First-principles data

The etch step (*Si)SiF3 + H2O(g) → *SiH + SiF3(OH)(g) (H2O breaking the last Si-Si back bond; once the site has reacted with 2 HF) on dimer-reconstructed Si(100)-(2×1) surface with each dimer atom capped by one H (1.18 nm² cell) was studied in transition-state theory on ωB97M-V//r2SCAN+rVV10 (remark: r2SCAN+rVV10 missed its lab check on barriers), where its log10 r (r in s⁻¹ per free site) from the gas phase at 1 Torr, 25 °C equals -20.0, its log10 r (r in s⁻¹ per free site) from the gas phase at 1 Torr, 250 °C equals -10.5, its log10 r (r in s⁻¹ per free site) from the gas phase at 1 Torr, 600 °C equals -5.2, its base-10 logarithm of the forward rate constant in s⁻¹ at 25 °C, with the adsorbed state as the initial state equals -14.2 and its base-10 logarithm of the forward rate constant in s⁻¹ at 250 °C, with the adsorbed state as the initial state equals -3.2.
The etch step (*CH2)(*O)2SiF + HCl(g) → (*CH2)(*O)SiClF + *OH (HCl breaking the Si-O back bond; CH2 in place of one of the site's O neighbours) on hydroxylated α-cristobalite SiO2(101) (4.9 OH/nm², single silanols) (1.63 nm² cell) was studied in transition-state theory on RPBE//r2SCAN+rVV10 (remark: r2SCAN+rVV10 missed its lab check on barriers), where its log₁₀ of the barrier-crossing rate (s⁻¹ per free site) from the gas phase at 25 °C and 1 Torr equals -25.0, its log₁₀ of the barrier-crossing rate (s⁻¹ per free site) from the gas phase at 250 °C and 1 Torr equals -13.3 and its log₁₀ of the barrier-crossing rate (s⁻¹ per free site) from the gas phase at 600 °C and 1 Torr equals -7.0.
The etch step CH3Cl(g) → CH3 (on 1 O) + Cl (on 1 Al) (CH3Cl breaking its C-Cl bond) on Al2O3(0001) (α phase, bare surface) (1.37 nm² cell) was studied in transition-state theory on RPBE//r2SCAN+rVV10 (remark: not checked against measurements), where its log10 r (r in s⁻¹ per free site) from the gas phase at 1 Torr, 250 °C equals -8.2, its log10 r (r in s⁻¹ per free site) from the gas phase at 1 Torr, 600 °C equals -4.2, its base-10 logarithm of the forward rate constant in s⁻¹ at 25 °C, with the adsorbed state as the initial state equals -9.1, its base-10 logarithm of the forward rate constant in s⁻¹ at 250 °C, with the adsorbed state as the initial state equals -0.1 and its base-10 logarithm of the forward rate constant in s⁻¹ at 600 °C, with the adsorbed state as the initial state equals 4.7.
The reaction SiHCl(g) + H* → SiH2Cl* (insertion in a surface bond) at a surface Ge atom next to Ge on Si(001) surface with a 2×1 surface unit cell and H termination (2.36 nm² cell) was studied in transition-state theory on ωB97M-V//r2SCAN+rVV10 (remark: not checked against measurements; a lower path may exist), where its log10 r (r in s⁻¹ per free site), from the gas phase at 1 Torr and 400 °C equals 3.8, its log10 r (r in s⁻¹ per free site), from the gas phase at 1 Torr and 600 °C equals 3.5, its log10 r (r in s⁻¹ per free site), from the gas phase at 1 Torr and 800 °C equals 3.4, its log10 r (r in s⁻¹ per free site), from the gas phase at 1 Torr and 1000 °C equals 3.3, its base-10 logarithm of the rate constant (s⁻¹) at 400 °C, with the adsorbed state as the initial state equals 10.4 and its base-10 logarithm of the rate constant (s⁻¹) at 600 °C, with the adsorbed state as the initial state equals 11.1.
Within transition-state theory on rev-vdW-DF2//r2SCAN+rVV10, the reaction SiH4(g) → SiH3* + H* (dissociative adsorption; SiH3 goes to the In adatom and H to the In rest atom) at an adatom and the nearest rest atom (bare In and bare In) on clean InN(0001)-2×2 with In adatoms (1.30 nm² cell) (remark: r2SCAN+rVV10 missed its lab check on barriers; its electronic state is in doubt; other bonds change too) is found to have a log10 r (r in s⁻¹ per free site), from the gas phase at 1 Torr and 400 °C of 2.5, a log10 r (r in s⁻¹ per free site), from the gas phase at 1 Torr and 550 °C of 2.5 and a log10 r (r in s⁻¹ per free site), from the gas phase at 1 Torr and 700 °C of 2.5.
The reaction Al(CH3)3(g) + H* → Al(CH3)2* + CH4(g) (exchange with a surface group; the two bonds swap partners) at a surface Si atom at a step's edge on H-passivated 4H-SiC(000-1) surface with bilayer steps (2.62 nm² cell) was studied in transition-state theory on ωB97M-V//r2SCAN+rVV10 (remark: not checked against measurements), where its log10 r (r in s⁻¹ per free site), from the gas phase at 1 Torr and 1100 °C equals -4.9, its log10 r (r in s⁻¹ per free site), from the gas phase at 1 Torr and 1350 °C equals -4.0, its log10 r (r in s⁻¹ per free site), from the gas phase at 1 Torr and 1600 °C equals -3.3, its base-10 logarithm of the rate constant (s⁻¹) at 1100 °C, with the adsorbed state as the initial state equals 4.5, its base-10 logarithm of the rate constant (s⁻¹) at 1350 °C, with the adsorbed state as the initial state equals 5.7 and its base-10 logarithm of the rate constant (s⁻¹) at 1600 °C, with the adsorbed state as the initial state equals 6.5.
The etch step (*Ge)GeF3 + HF(g) → *GeH + GeF4(g) (HF breaking the last Ge-Ge back bond; once the site has reacted with 2 HF) on Ge(111) with a single hydrogen atom chemisorbed on each first-layer germanium atom (1.25 nm² cell) was studied in transition-state theory on HSE06-D3(BJ)//r2SCAN+rVV10 (remark: r2SCAN+rVV10 missed its lab check on barriers; a barrierless path may exist; other bonds change too), where its log₁₀ of the barrier-crossing rate (s⁻¹ per free site) from the gas phase at 25 °C and 1 Torr equals -27.9, its log₁₀ of the barrier-crossing rate (s⁻¹ per free site) from the gas phase at 250 °C and 1 Torr equals -14.8, its log₁₀ of the barrier-crossing rate (s⁻¹ per free site) from the gas phase at 600 °C and 1 Torr equals -7.7, its log10 of the forward rate constant (s⁻¹) at 25 °C, starting from the adsorbed reactant equals -23.8, its log10 of the forward rate constant (s⁻¹) at 250 °C, starting from the adsorbed reactant equals -8.6 and its log10 of the forward rate constant (s⁻¹) at 600 °C, starting from the adsorbed reactant equals -0.4.
The etch step CCl4(g) → CCl3 (near the surface, with no covalent bond to it) + Cl (on 1 Zr), where the CCl3 is held as a cation (CCl4 breaking its C-Cl bond) on clean monoclinic ZrO2(-111) surface (1.33 nm² cell) was studied in transition-state theory on r2SCAN+rVV10 (remark: not checked against measurements), where its log10 r (r in s⁻¹ per free site) from the gas phase at 1 Torr, 250 °C equals -1.4, its log10 r (r in s⁻¹ per free site) from the gas phase at 1 Torr, 600 °C equals 0.0, its base-10 logarithm of the forward rate constant in s⁻¹ at 25 °C, with the adsorbed state as the initial state equals -5.3, its base-10 logarithm of the forward rate constant in s⁻¹ at 250 °C, with the adsorbed state as the initial state equals 2.6 and its base-10 logarithm of the forward rate constant in s⁻¹ at 600 °C, with the adsorbed state as the initial state equals 6.7.
Within transition-state theory on RPBE//r2SCAN+rVV10, the reaction SiH3CH3(g) → SiH2CH3* + H* (dissociative adsorption) at the two atoms of one dimer (bare Si and bare Si) on clean Si(001)-2x1, one Sb in the nearest non-bonded like site of the top layer (2.36 nm² cell) (remark: r2SCAN+rVV10 missed its lab check on barriers) is found to have a log10 r (r in s⁻¹ per free site), from the gas phase at 1 Torr and 400 °C of -1.2, a log10 r (r in s⁻¹ per free site), from the gas phase at 1 Torr and 600 °C of -0.5, a log10 r (r in s⁻¹ per free site), from the gas phase at 1 Torr and 800 °C of 0.0 and a log10 r (r in s⁻¹ per free site), from the gas phase at 1 Torr and 1000 °C of 0.3.
Within transition-state theory on HSE06-D3(BJ)//r2SCAN+rVV10 with a ωB97M-V cluster correction, the etch step (*N)2(*NH)SiH + H2O(g) → (*N)2(*NH)Si(OH) + H2(g) (H2O replacing H) on β-Si3N4(0001) with 6.0 NH2 and 6.0 NH per nm² (1.50 nm² cell) (remark: r2SCAN+rVV10 missed its lab check on barriers) is found to have a log₁₀ of the barrier-crossing rate (s⁻¹ per free site) from the gas phase at 25 °C and 1 Torr of -25.7, a log₁₀ of the barrier-crossing rate (s⁻¹ per free site) from the gas phase at 250 °C and 1 Torr of -13.7, a log₁₀ of the barrier-crossing rate (s⁻¹ per free site) from the gas phase at 600 °C and 1 Torr of -7.2, a log10 of the forward rate constant (s⁻¹) at 25 °C, starting from the adsorbed reactant of -23.3, a log10 of the forward rate constant (s⁻¹) at 250 °C, starting from the adsorbed reactant of -7.7 and a log10 of the forward rate constant (s⁻¹) at 600 °C, starting from the adsorbed reactant of 0.6.
The reaction H2(g) + C2H5* → H* + C2H6(g) (exchange with a surface group; the molecule's H atom bonds to the surface group's C atom, and the rest of the molecule stays on the surface) at a surface Ga atom on otherwise H-covered GaN(0001) (H on three top atoms in four, a neighbouring Ga bears H, 1.05 nm² cell) was studied in transition-state theory on ωB97M-V//r2SCAN+rVV10 (remark: not checked against measurements), where its log10 r (r in s⁻¹ per free site), from the gas phase at 1 Torr and 700 °C equals -1.9, its log10 r (r in s⁻¹ per free site), from the gas phase at 1 Torr and 900 °C equals -0.9 and its log10 r (r in s⁻¹ per free site), from the gas phase at 1 Torr and 1100 °C equals -0.2.
Within transition-state theory on rev-vdW-DF2//r2SCAN+rVV10, the reaction O-GaCl2* + H2O → O-GaCl(OH)* + HCl (co-reactant's ligand exchange; following O-H* + GaCl3 → O-GaCl2* + HCl; the grafted Ga is bonded to one O and one OH of the surface) on OH-terminated amorphous InGaZnO4 (6.9 OH nm⁻²) (1.16 nm² cell) (remark: r2SCAN+rVV10 missed its lab check on barriers; one patch of a glass that a learned potential made; the barrier may be largely the molecule's release from another site; the products lie above the transition state) is found to have a log10 of the barrier-crossing rate in s⁻¹ per vacant site from the gas phase at 100 °C and 1 Torr of -0.7, a log10 of the barrier-crossing rate in s⁻¹ per vacant site from the gas phase at 200 °C and 1 Torr of -0.1, a log10 of the barrier-crossing rate in s⁻¹ per vacant site from the gas phase at 300 °C and 1 Torr of 0.4, a log10 of the barrier-crossing rate in s⁻¹ per vacant site from the gas phase at 400 °C and 1 Torr of 0.7, a log_10 k(100 °C) for barrier crossing by the adsorbed reactant (k in s⁻¹) of 0.5 and a log_10 k(200 °C) for barrier crossing by the adsorbed reactant (k in s⁻¹) of 3.2.
The reaction CBr4(g) → CBr3* + Br* (dissociative adsorption; CBr3 goes to the P atom and Br to the In atom) at two top atoms that surface each other across a trough (bare In and bare P) on bare InP(110) surface (1.47 nm² cell) was studied in transition-state theory on r2SCAN+rVV10 (remark: this method missed its lab check on barriers), where its log10 r (r in s⁻¹ per free site), from the gas phase at 1 Torr and 400 °C equals 3.5, its log10 r (r in s⁻¹ per free site), from the gas phase at 1 Torr and 550 °C equals 3.3, its log10 r (r in s⁻¹ per free site), from the gas phase at 1 Torr and 700 °C equals 3.3, its base-10 logarithm of the rate constant (s⁻¹) at 400 °C, with the adsorbed state as the initial state equals 9.9, its base-10 logarithm of the rate constant (s⁻¹) at 550 °C, with the adsorbed state as the initial state equals 10.6 and its base-10 logarithm of the rate constant (s⁻¹) at 700 °C, with the adsorbed state as the initial state equals 11.1.
Within transition-state theory on r2SCAN+rVV10, the reaction N-H* + SiH2Cl2 → N-SiH2Cl* + HCl (first ligand exchange) on AlN(10-10) with Al-NH2 and N-H surface groups, one on each top Al and N atom (0.93 nm² cell) (remark: this method missed its lab check on barriers; a barrierless path may exist; a higher saddle may lie on the way; the saddle may be that of another motion) is found to have a log10 r (r in s⁻¹ per free site), from the gas phase at 1 Torr and 100 °C of -4.1, a log10 r (r in s⁻¹ per free site), from the gas phase at 1 Torr and 200 °C of -3.1, a log10 r (r in s⁻¹ per free site), from the gas phase at 1 Torr and 300 °C of -2.4, a log10 r (r in s⁻¹ per free site), from the gas phase at 1 Torr and 400 °C of -1.9, a base-10 logarithm of the rate constant (s⁻¹) at 100 °C, with the adsorbed state as the initial state of -3.1 and a base-10 logarithm of the rate constant (s⁻¹) at 200 °C, with the adsorbed state as the initial state of 0.5.
Within transition-state theory on RPBE//r2SCAN+rVV10, the reaction Ge2H6(g) + H* → GeH3* + GeH4(g) (exchange with a surface group; the two bonds swap partners) at a surface Si atom on H-covered Si(001)-2×1, with one P atom just under the site (2.36 nm² cell) (remark: not checked against measurements; a lower path may exist; its electronic state is in doubt) is found to have a log10 r (r in s⁻¹ per free site), from the gas phase at 1 Torr and 400 °C of -13.1, a log10 r (r in s⁻¹ per free site), from the gas phase at 1 Torr and 600 °C of -9.3, a log10 r (r in s⁻¹ per free site), from the gas phase at 1 Torr and 800 °C of -6.8 and a log10 r (r in s⁻¹ per free site), from the gas phase at 1 Torr and 1000 °C of -5.1.
The ligand transfer F* + SiCl4 → Cl* + SiFCl3, which hands Cl to a top Al atom (originally bonded to 5 F) on α-AlF3(01-12) at its fivefold site (1.92 nm² cell) was studied in transition-state theory on RPBE//r2SCAN+rVV10 (remark: r2SCAN+rVV10 missed its lab check on barriers; the products lie above the transition state; this method's largest rise lies between other states), where its log10 r (r in s⁻¹ per free site) from the gas phase at 1 Torr, 150 °C equals -10.5, its log10 r (r in s⁻¹ per free site) from the gas phase at 1 Torr, 250 °C equals -8.4 and its log10 r (r in s⁻¹ per free site) from the gas phase at 1 Torr, 350 °C equals -7.0.
The reaction O-TiCl3* + H2O → O-TiCl2(OH)* + HCl (co-reactant's ligand exchange; following O-H* + TiCl4 → O-TiCl3* + HCl; the grafted Ti is bonded to one O and one OH of the surface) on hydroxylated anatase TiO2(001), OH_t density = 4.7 nm⁻² (t = terminal) (1.28 nm² cell) was studied in transition-state theory on rev-vdW-DF2//r2SCAN+rVV10 (remark: r2SCAN+rVV10 missed its lab check on barriers; a higher saddle may lie on the way; the barrier may be largely the molecule's release from another site), where its log10 r (r in s⁻¹ per free site), from the gas phase at 1 Torr and 100 °C equals 1.8, its log10 r (r in s⁻¹ per free site), from the gas phase at 1 Torr and 200 °C equals 1.8, its log10 r (r in s⁻¹ per free site), from the gas phase at 1 Torr and 300 °C equals 1.8, its log10 r (r in s⁻¹ per free site), from the gas phase at 1 Torr and 400 °C equals 1.9, its base-10 logarithm of the rate constant (s⁻¹) at 100 °C, with the adsorbed state as the initial state equals 2.0 and its base-10 logarithm of the rate constant (s⁻¹) at 200 °C, with the adsorbed state as the initial state equals 4.2.